{"formula": "MnTe", "case": "nanosheet, on the lattice of CuTe", "xc": "r2SCAN+rVV10", "density of states within about 0.2 eV of the Fermi energy [states/eV per atom]": 0.750, "spin polarization ratio near the Fermi energy [%]": -24.02, "largest atomic spin magnetic moment [μ_B]": 2.318}
{"formula": "IrTiSi4", "sg": "R-3m", "case": "on the lattice of TiNiSi4", "xc": "DFT (PBE)", "density of states within about 0.2 eV of the Fermi energy [states/eV per atom]": 0.348}